Computed values

r2SCAN+U run on brownmillerite dicalcium ferrite, temperature: 300 K finished: frequency at 50% cumulative lattice thermal conductivity for 100 nm grains = 77 cm-1, frequency at 90% cumulative lattice thermal conductivity for 100 nm grains = 316 cm-1